Calculated properties

compound, symmetry, method, remark, E_form [eV atom⁻¹]
Lu2Ir3Ga, R-3m, DFT-HSE06, doubtful: it includes the strain energy of another functional's geometry, -0.96
CdAg2SiS2Se2, No. 42, DFT-HSE06, -, -0.51
IrPdSi2, Pmn21, PET-OMat-S (machine-learned potential), -, -0.64
BiInO4, No. 65, DFT-HSE06, -, -1.09
Hg6Se2Te3S, No. 5, DFT-PBEsol, -, -0.08
LiRhTe2, P-3m1, DFT (LDA), doubtful: it includes the strain energy of another functional's geometry, -0.62
Al5As2Sb3, R3m, DFT-PBEsol, -, -0.21
Cd5Se3Te2, No. 44, DFT-r2SCAN, -, -0.67
Cu5Cr, No. 65, DFT-r2SCAN, not the ground state, 0.11
TiScN2, No. 166, SG4, -, -1.94
Pd2ZrP2, No. 164, DFT-r2SCAN, -, -0.91
SnAlPd, No. 216, rev-vdW-DF2, -, -0.49
CuZr2Mg, No. 99, DFT-r2SCAN, -, -0.08
CdBeGe2As4, No. 82, DFT-PBEsol, -, -0.07
SnCd4Te5, No. 166, DFT-PBEsol, -, -0.28
HfScN, No. 187, r2SCAN+D3(BJ)-ATM, -, -1.40
Ba3OSe2, No. 164, DFT-PBEsol, -, -2.16
SnSi7C8, No. 160, DFT-PBEsol, -, -0.07
Ga5PN3Sb, No. 160, DFT-r2SCAN, -, -0.22
Au4In3GaO8, P-3m1, DFT-PBEsol, -, -1.02
Pb2CdMgAs4, No. 82, DFT-r2SCAN, -, -0.17
Mo3Rh5, Amm2, r2SCAN+SOC, -, -0.22
CaAg2Ga3, P6/mmm, TM, -, -0.28
Mo2PtNi, I4/mmm, PET-OMat-S (machine-learned potential), -, -0.15
Ti2NbCu6, P6/mmm, DFT-r2SCAN, -, -0.09
K3RbCs2At6, No. 8, PET-MAD-S 1.6 (machine-learned potential), -, -1.57
Bi2SrS4, No. 166, DFT (LDA), -, -0.96
TiZrSr2O6, No. 12, AM05, doubtful: it includes the strain energy of another functional's geometry, -3.35
Zn5STe4, No. 119, DFT-PBEsol, -, -0.45
Al5N2Sb3, Imm2, PET-OMat-S (machine-learned potential), -, -0.32
YRh4P3, P4/mmm, DFT-HSE06, doubtful: it includes the strain energy of another functional's geometry, -1.20
Cu2Ir, No. 71, r2SCAN+SOC, -, 0.15